Calculated properties

Formula	Space group	Case	Method	Remark	Result
Ag1 Al3 Na2 Se6	C2/c, No. 15	-	r²SCAN	-	magnetic moment per atom 0.00 μB/atom
Ir1 Rh1 Te2 Y2	I-42d, No. 122	-	r2SCAN+rVV10	-	density 8.85 g/cm^3; decomposition energy ΔE_d (compound minus competing phases) 112 meV per atom; cohesive energy 5.64 eV per atom
BiIn4Te3	Pm-3m	-	r2SCAN+rVV10	-	magnetic moment per atom 0.00 μB/atom
AlB2-type hafnium diboride	P6/mmm, No. 191	(10-11) surface	PET-MAD, on structures that it relaxed and DFT didn't	on (10−11), next to B and Hf	activation energy for H2* dissociation (ML potential energies and geometries) 0.33 eV; MLIP transition-state energy for H2 dissociation on MLIP-relaxed structures -0.26 eV; H2 dissociation final-state energy E_FS (adjacent fragments, ML potential energies and geometries) -2.12 eV
Cs3 Se4 V1	Pnma, No. 62	-	HSE	-	calculated direct band gap 2.40 eV; calculated SOC-corrected band gap 2.36 eV
chalcopyrite MgGeSb2	-	-	r2SCAN+rVV10	-	V/N 31.0 Å³ per atom
mercuric iodate	P2_1, No. 4	-	an optimally tuned hybrid (PBE-based)	-	tuned amount of Fock exchange in the short range 24.1 %; spread of the WF selected for tuning 0.93 Å²
Al1 B3 Ca1 O7	P3m1, No. 156	-	r²SCAN	-	formation energy per atom -2.72 eV per atom
H1 La1 N2 Si1	Pca2_1, No. 29	-	GGA-PBEsol	-	formation energy per atom -1.24 eV per atom
Sc2Mg12N3	P-3m1	spin-orbit: if heavy	r²SCAN	-	r2SCAN resistivity of a square wire of width 8 nm at room temperature, including any spin-orbit correction 18.3 micro-ohm cm
O3-NaTiO2	R-3m	(10-17) surface	r²SCAN	-	surface energy γ 0.98 J/m²
B1 N2 O1 P1	P2_1, No. 4	-	r²SCAN	-	formation energy per atom -1.32 eV per atom